Computed values

RbClF (I4/mmm, No. 139)
functional: SevenNet-l3i5 (machine-learned potential)
Hill-averaged shear modulus G<sub>H</sub>: 6.96 GPa
E<sub>VRH</sub>: 18.43 GPa
second-order elastic constant C<sub>11</sub>: 30.10 GPa
second-order elastic constant C<sub>12</sub>: 11.34 GPa
second-order elastic constant C<sub>13</sub>: 7.71 GPa
second-order elastic constant C<sub>33</sub>: 44.09 GPa

Na<sub>2</sub>TaNbO<sub>6</sub> (R3, No. 146)
functional: DFT-PBEsol
Hill-averaged shear modulus G<sub>H</sub>: 65.90 GPa
E<sub>VRH</sub>: 168.4 GPa
highest zone-center phonon frequency of the computed cell: 919.9 1/cm
ΔH<sub>mix</sub> relative to NaTaO<sub>3</sub> (R3c) and NaNbO<sub>3</sub> (R3c): 1.981 meV per atom
Poisson's ratio (Hill): 0.278
polycrystalline longitudinal elastic wave velocity v<sub>l</sub>: 6.068 km s⁻¹

MgHg4Se5 (I-4m2)
functional: DFT-PBEsol
Hill-averaged shear modulus G<sub>H</sub>: 14.09 GPa
E<sub>VRH</sub>: 38.65 GPa
second-order elastic constant C<sub>11</sub>: 75.65 GPa
second-order elastic constant C<sub>12</sub>: 32.55 GPa
second-order elastic constant C<sub>13</sub>: 44.81 GPa
second-order elastic constant C<sub>33</sub>: 57.51 GPa

La<sub>2</sub>Y<sub>4</sub>LiAg<sub>5</sub> (I4/mmm, No. 139)
functional: PET-OMat-S (machine-learned potential)
Hill-averaged shear modulus G<sub>H</sub>: 19.09 GPa
E<sub>VRH</sub>: 50.94 GPa
highest zone-center phonon frequency of the computed cell: 301.2 1/cm
ΔH<sub>mix</sub> relative to LaY<sub>2</sub>Ag<sub>3</sub> (P4/mmm) and LaY<sub>2</sub>Li<sub>3</sub> (P4/mmm): -8.010 meV per atom
Poisson's ratio (Hill): 0.335
polycrystalline longitudinal elastic wave velocity v<sub>l</sub>: 3.469 km s⁻¹

Ga<sub>2</sub>Se<sub>5</sub> (C2/m, No. 12)
functional: PET-MAD-S 1.6+D3(BJ) (machine-learned potential)
Hill-averaged shear modulus G<sub>H</sub>: 15.55 GPa
E<sub>VRH</sub>: 37.95 GPa
Poisson's ratio (Hill): 0.221

Pd<sub>4</sub>Cu<sub>3</sub>In<sub>2</sub> (C2/m, No. 12)
functional: MACE-MPA-0 (machine-learned potential)
Hill-averaged shear modulus G<sub>H</sub>: 38.20 GPa
E<sub>VRH</sub>: 103.9 GPa
Poisson's ratio (Hill): 0.359
polycrystalline longitudinal elastic wave velocity v<sub>l</sub>: 4.151 km s⁻¹
transverse acoustic velocity v<sub>T</sub> in polycrystalline form: 1.944 km s⁻¹
Debye temperature from elastic constants: 261.6 K

RbBe<sub>2</sub>F<sub>5</sub> (C2, No. 5)
functional: DFT-PBEsol
Hill-averaged shear modulus G<sub>H</sub>: 13.33 GPa
E<sub>VRH</sub>: 32.02 GPa
Poisson's ratio (Hill): 0.201

In3GaTe10 (Cm)
functional: PET-OMAD-S+D3(BJ) (machine-learned potential)
Hill-averaged shear modulus G<sub>H</sub>: 15.74 GPa
E<sub>VRH</sub>: 40.32 GPa
highest zone-center phonon frequency of the computed cell: 226.2 1/cm
ΔH<sub>mix</sub> relative to Ga<sub>2</sub>Te<sub>5</sub> (Cmc21) and In<sub>2</sub>Te<sub>5</sub> (Cmc21): 3.140 meV per atom
Poisson's ratio (Hill): 0.281